formula  case  theory  excitation energy from the lowest to the next electron configuration found at 0.35 Å [eV]  excitation energy from the lowest to the next electron configuration found at 0.45 Å [eV]  excitation energy from the lowest to the next electron configuration found at 0.5 Å [eV]  excitation energy from the lowest to the next electron configuration found at 0.7 Å [eV]  excitation energy from the lowest to the next electron configuration found at 1 Å [eV]  excitation energy from the lowest to the next electron configuration found at 1.1 Å [eV]
an isolated pair of neutral Ti and Au atoms  lowest electronic state found  scalar-relativistic r²SCAN  0.16  0.08  0.25  0.26  0.11  0.35